ZrSiN2O (Cc) was studied in PBEsol, where its heat of formation equals -1.90 eV per atom. Within PBE, GaScAl2N4 (Pm, #6) is found to have a heat of formation of -1.17 eV per atom.